First-principles data

Compound; Symmetry; System; Theory; Result
Ga7PAs4Sb2; Imm2; -; r2SCAN+SOC; "calculated largest gap near EF 0.378 eV; calculated ε(lowest unoccupied) − ε(highest occupied) 0.378 eV"
CoSnF6; R-3; cobalt-site manganese, on 1 of 4 sublattice sites; PBEsol+DMFT; "max. long-lived d moment (PM state) 4.903 Bohr magnetons; max. instantaneous d moment 4.912 Bohr magnetons"